{"formula": "HfPdNi2Ge2", "sg": "P4mm", "case": "+3% biaxial strain in the (001) plane, other dimensions held", "xc": "hybrid DFT (HSE06)", "D(E) averaged from about 0.2 eV below to about 0.2 eV above E_F [states/eV per atom]": 0.661}
{"formula": "MgYAlSn2", "sg": "P3m1", "xc": "PET-OMat-S (machine-learned potential)", "atomic volume [Å³/atom]": 27}
{"formula": "Nb4AuAlC2", "sg": "P-6m2", "xc": "TPSS", "D(E) averaged from about 0.2 eV below to about 0.2 eV above E_F [states/eV per atom]": 0.380}
{"formula": "Y2SiGe", "sg": "Amm2", "xc": "revTPSS", "D(E) averaged from about 0.4 eV below to about 0.4 eV above E_F [states/eV per atom]": 0.515}
{"formula": "Sr4PbS5", "sg": "I4/mmm", "xc": "MN15-L", "theoretical minimum direct band gap [eV]": 1.853}
{"formula": "CaScCuTe3", "sg": "P2_1/m", "xc": "DFT (PBEsol)", "remark": "without LO-TO splitting", "highest optical phonon frequency at Γ [cm⁻¹]": 242}
{"formula": "KHg2AlS4", "sg": "I222", "xc": "r2SCAN+rVV10+SOC", "atomic volume [Å³/atom]": 25}
{"formula": "hexagonal boron nitride", "case": "+3.6% uniaxial strain along [1-100]", "xc": "DFT (LDA)", "strain energy [meV atom⁻¹]": 29.41, "uniaxial stress (tension positive) [GPa]": 30.56}
{"formula": "β-Ga2O3", "sg": "C2/m", "case": "+1.5% biaxial strain in the (010) plane", "xc": "r2SCAN+D3(BJ)-ATM", "theoretical minimum direct band gap [eV]": 2.902, "observed": "unstrained Ga2O3 (β, C2/m): smallest direct gap 4.9 eV (ARPES)"}
{"formula": "Ti2As", "sg": "P4/nmm", "xc": "MACE-MPA-0 (machine-learned potential)", "remark": "without LO-TO splitting", "highest optical phonon frequency at Γ [cm⁻¹]": 295}
{"formula": "SrAlGaTe4", "sg": "I222", "xc": "DFT (PBEsol)", "hole conductivity effective mass (directional harmonic mean) [m_0]": 0.272, "Voigt–Reuss–Hill shear modulus [GPa]": 17.51, "E_VRH [GPa]": 43.53, "highest Γ-point phonon frequency of the simulation cell [cm⁻¹]": 315.2, "enthalpy of mixing ΔH_mix from the I422 end members SrAl2Te4 and SrGa2Te4 [meV atom⁻¹]": 1.176, "Poisson's ratio (Voigt–Reuss–Hill average)": 0.243}
{"formula": "LaPt2Ga", "sg": "R-3m", "xc": "DFT (PBEsol)", "theoretical electronic band gap [eV]": 0.0}
{"formula": "Cu6TaVTe8", "sg": "P-4m2", "xc": "PET-OMat-S (machine-learned potential)", "formation energy [eV per atom]": -0.3}
{"formula": "Cd3HgSe4", "sg": "R3m", "case": "on the lattice of Cd3HgS4", "xc": "hybrid DFT (HSE06)", "remark": "without LO-TO splitting", "highest optical phonon frequency at Γ [cm⁻¹]": 230}
{"formula": "CoInSn4", "sg": "P4/mmm", "xc": "PET-OMat-S (machine-learned potential)", "formation energy [eV per atom]": 0.0}
{"formula": "Hf2TiN2", "sg": "R-3m", "xc": "DFT (PBEsol)", "bulk modulus B [GPa]": 207}